Calculated properties

Formula & Space group & System & Theory & Remark & Result \\
\hline
NiH & - & (001) film, about 7 Å thick, with Li for the outermost Ni & AM05 & - & N(E) within ~0.2 eV of E$_F$ 0.290 states/eV per atom \\
(010) Ag$_2$CuSn surface & P2$_1$/m, monoclinic & thickness t = 4.6 Å & rev-vdW-DF2 & - & N(E) within ~0.2 eV of E$_F$ 0.516 states/eV per atom \\
(11-20) Ge$_2$PbSi surface & R3m, rhombohedral & thickness t = 8.3 Å & PBEsol & doubtful & N(E) within ~0.2 eV of E$_F$ 0.221 states/eV per atom \\
(010) NiPdSi$_2$ surface & P2$_1$/m, monoclinic & thickness t = 6.8 Å & PBE & - & N(E) within ~0.2 eV of E$_F$ 0.407 states/eV per atom \\
(100) Cu$_2$LaSi$_2$ surface & I4/mmm, tetragonal & thickness t = 6.2 Å & PBEsol & - & N(E) within ~0.2 eV of E$_F$ 0.542 states/eV per atom \\
tetragonal Si$_2$W & I4/mmm, tetragonal & - & LDA & - & N(E) within ~0.2 eV of E$_F$ 0.091 states/eV per atom \\
TiTa3NbC5 & Imm2 & (010) surface, 8.9 Å film & LDA & doubtful & N(E) within ~0.2 eV of E$_F$ 0.292 states/eV per atom \\
(110) B1 CHf surface & - & thickness t = 13.0 Å & r2SCAN & - & N(E) within ~0.2 eV of E$_F$ 0.262 states/eV per atom \\
(110) NbSi$_4$Ti surface & F222, orthorhombic & thickness t = 8.3 Å & PBE & - & N(E) within ~0.2 eV of E$_F$ 0.469 states/eV per atom \\
SiSn & P6$_3$/mmc, hexagonal & - & PBEsol & - & N(E) within ~0.2 eV of E$_F$ 0.500 states/eV per atom \\
RuO2 & P42/mnm & (100) surface, 11.2 Å film & PBEsol & - & N(E) within ~0.2 eV of E$_F$ 0.586 states/eV per atom \\
(010) orthorhombic B$_4$Fe surface & - & thickness t = 10.5 Å & WC & - & N(E) within ~0.2 eV of E$_F$ 0.257 states/eV per atom \\
(100) Ni$_4$Pt$_3$ surface & C2/m, monoclinic & thickness t = 16.0 Å & PBE & - & N(E) within ~0.2 eV of E$_F$ 1.608 states/eV per atom; spin polarisation of the electronic states near the Fermi level -66.09 %; highest spin moment of any atom 0.857 μ_B \\
Ca$_2$P & R-3m, rhombohedral & - & PBE & - & N(E) within ~0.2 eV of E$_F$ 0.601 states/eV per atom; ⟨v$_F$⟩ 3.011 10⁵ m/s \\
Fe3Ni2 & C2/m & (100) surface, 17.4 Å film & PBE & - & N(E) within ~0.2 eV of E$_F$ 1.030 states/eV per atom; spin polarisation of the electronic states near the Fermi level -69.07 %; highest spin moment of any atom 2.710 μ_B \\
SiTi & Cmmm, orthorhombic & - & WC & - & N(E) within ~0.2 eV of E$_F$ 0.533 states/eV per atom \\
O$_4$TiV & Cmmm, orthorhombic & - & AM05 & - & N(E) within ~0.2 eV of E$_F$ 0.469 states/eV per atom; spin polarisation of the electronic states near the Fermi level 96.41 %; highest spin moment of any atom 0.901 μ_B \\
delta-WN & P-6m2 & (11-20) surface, 8.5 Å film & PBEsol & - & N(E) within ~0.2 eV of E$_F$ 0.531 states/eV per atom \\
(100) SeTa$_2$ surface & P4/nmm, tetragonal & thickness t = 8.4 Å & PBE & - & N(E) within ~0.2 eV of E$_F$ 1.050 states/eV per atom \\
MoW & - & slab model of the (001) surface, ≈9-Å-thick layer, film plane {110} in the underlying cubic frame, outermost Mo exchanged for Nb & PBE & - & N(E) within ~0.2 eV of E$_F$ 0.734 states/eV per atom \\
(110) GaNi$_2$Zn surface & P4/mmm, tetragonal & thickness t = 6.1 Å & PBEsol & - & N(E) within ~0.2 eV of E$_F$ 0.512 states/eV per atom \\
AuCuSn$_2$ & P-3m1, trigonal & - & RPBE & - & N(E) within ~0.2 eV of E$_F$ 0.319 states/eV per atom; ⟨v$_F$⟩ 11.80 10⁵ m/s \\
NbSnS3Se & Cm & sheet, 1 layer & r²SCAN+SOC & - & N(E) within ~0.2 eV of E$_F$ 0.177 states/eV per atom \\
C$_3$HfTa$_2$ & P-3m1, trigonal & - & PBEsol & - & N(E) within ~0.2 eV of E$_F$ 0.273 states/eV per atom \\
Ni2CuAl & Pmm2 & (110) surface, 8.3 Å film & PBE & - & N(E) within ~0.2 eV of E$_F$ 0.638 states/eV per atom \\
(110) bcc Ta surface & - & thickness t = 4.7 Å & PBE & - & N(E) within ~0.2 eV of E$_F$ 1.591 states/eV per atom \\
LaCuO3 & R-3c & - & r2SCAN & - & N(E) within ~0.2 eV of E$_F$ 0.252 states/eV per atom \\
(110) MoNTi surface & I4$_1$md, tetragonal & thickness t = 4.4 Å & PBEsol & - & N(E) within ~0.2 eV of E$_F$ 1.027 states/eV per atom \\
(110) Heusler Cu$_2$InSc surface & Fm-3m, cubic & thickness t = 6.7 Å & PBE & - & N(E) within ~0.2 eV of E$_F$ 0.636 states/eV per atom \\
osbornite (NTi) & - & (110) face, thickness t = 8.9 Å & WC & - & N(E) within ~0.2 eV of E$_F$ 0.366 states/eV per atom \\
(11-20) Co$_3$Ge$_2$ surface & P-6m2, hexagonal & thickness t = 5.8 Å & PBEsol & - & N(E) within ~0.2 eV of E$_F$ 1.111 states/eV per atom; spin polarisation of the electronic states near the Fermi level -48.20 %; highest spin moment of any atom 1.060 μ_B \\
(100) rutile O$_2$V surface & P4$_2$/mnm, tetragonal & thickness t = 4.5 Å & PBE & - & N(E) within ~0.2 eV of E$_F$ 0.379 states/eV per atom; spin polarisation of the electronic states near the Fermi level 99.85 %; highest spin moment of any atom 1.033 μ_B \\